1. SrRuGa, slab model of the (101) surface, about 8 Å thick (on the ordered crystal's own axes), with Al for the outermost Ga: hybrid DFT (HSE06) computed energy gap 0.0 eV
2. Cs2ZnSi (Cmcm), (010) surface, 11.6 Å film: DFT (PBEsol) surface energy γ 0.4 J/m²
3. Ga2Al3As2Sb3 (R3m): DFT (PBEsol) mean atomic volume 26 Å³ per atom
4. Li2O (P42/mnm), (001) surface, 10.7 Å film: DFT (LDA) VBM depth below vacuum 5.2 eV
5. infinite-layer CaCuO₂, F_O center, 1 in 16: optPBE-vdW (remark: doubtful: it includes the strain energy of another functional's geometry) ΔE_sub -1.3 eV
6. HfZrTaS6 (P3m1), Bi substituting for Ta, 1 in 4: r2SCAN+rVV10 cell parameter a 3.628 Å, unit-cell parameter c 17.57 Å, average bond length at the dopant site (6 nearest neighbors) 2.698 Å, volume change per atom 3.550 %
7. orthorhombic InAl₂Ga₂Sb₅ (Imm2, no. 44): DFT (LDA) formation enthalpy -0.1 eV/atom
8. monoclinic MgNi₂O₄ (C2/m, no. 12), Zn_Ni center (site 1 of 3), 1 in 8: DFT (PBEsol) spin polarization around the Fermi energy 76.13 %, net magnetic moment of the simulation cell (spin only) 5.98 μ_B, largest atomic spin magnetic moment 0.777 μ_B
9. Ca2LaCu4Si4 (Immm): DFT (r2SCAN) cell parameter a 4.139 Å, b 4.211 Å, unit-cell parameter c 23.42 Å
10. Ba2Pt3Zn6 (P-62m), (10-10) surface, 13.5 Å film: DFT (PBEsol) D(E) averaged from about 0.2 eV below to about 0.2 eV above EF 0.449 states/eV per atom
11. WCr₂, slab model of the (10-10) surface, about 8 Å thick, with Fe for the outermost Cr: DFT (PBEsol) work function Φ 4.7 eV
12. chalcopyrite silver thiogallate (110) (I-42d, no. 122), 12.0 Å film: DFT (PBEsol) ⟨dNN⟩ 2.307 Å, film thickness measured between the outermost atomic centers 11.03 Å, shortest interatomic distance d_min 2.169 Å